interstitial oxygen at an asymmetric 77° grain boundary in hexagonal close-packed ruthenium, boundary planes (9 -5 -4 -3)/(-3 8 -5 -7), site ranked 35 of 116 from the most stable by a learned potential, 1.09 solute atoms per nm²
functional: RPBE
remark: not checked against measurements; the solute changed the boundary's structure; it moved off that site as it relaxed
E_seg relative to the most stable site in bulk Ru (negative if bound): -1.30 eV